According to r2SCAN+rVV10, IrScSbTe5 (No. 160) has a volumetric mass density of 7.34 g cm⁻³, a formation energy with respect to competing phases of 77 meV per atom, an E_coh per atom of 3.95 eV/atom and an electronic density of states at the Fermi level N(EF) of 0.24 per eV per atom.
At the r2SCAN+rVV10 level, Mg3SiPN5 (P63mc) shows a volumetric mass density of 2.55 g cm⁻³, a formation energy with respect to competing phases of 278 meV per atom and an E_coh per atom of 4.78 eV/atom.